First-principles data

With HSE06+D3(BJ), we obtain for substitutional Se on the I site (SeI) (site 1 of 2) in I2O15S4 in No. 1 (25% Se doping) a theoretical ε(lowest unoccupied) − ε(highest occupied) of 2.098 eV and a net spin magnetisation per cell of 1 μB. With hybrid DFT (HSE06), we obtain for EuH2(010) in No. 62 (7.3 Å thick film) a total magnetic moment per atom of 2.3 μ_B/atom.